{"compound": "MgCdTe2", "space_group": "R3m", "system": "(0001) in-plane biaxial strain of -3%", "method": "DFT (PBEsol)", "theoretical band gap [eV]": 1.28}